DFT results

Pb-substituted Ruddlesden-Popper Sr5Ti4O13 (2 Pb on Sr sites per 2 f.u.), lowest-energy arrangement found, stress-free, space group P-1, axes of the ideal Ruddlesden-Popper cell with a ≤ b, single domain at 0 K, clamped strain / DFT-LDA (remark: the same calculation in r2SCAN+rVV10 missed its lab check; functionals disagree over twofold along one direction) / smallest principal static dielectric constant εs,min 88.9 / intermediate principal static dielectric constant 155 / highest principal value of the static permittivity tensor 245
MgO (rock salt) with 4 of Mg substituted by Y plus 2 Mg-site vacancies in 16 formula units, lowest-energy config. found, stress = 0, SG C2, pseudocubic a ≤ b ≤ c, single domain, 0 K, const. strain / r2SCAN+rVV10 with PBEsol's Born charges and ε∞ (remark: this method missed its lab check; r2SCAN+rVV10 misses the rise in permittivity seen in real (Be,Mg)O films) / smallest principal static dielectric constant εs,min 11.1 / intermediate principal static dielectric constant 28.9 / highest principal value of the static permittivity tensor 32.3